| compound | case | functional | computed direct gap E<sub>g</sub>,dir [eV] |
|---|---|---|---|
| beta-N<sub>3</sub>Na | P = 6 GPa | r2SCAN | 4.645 |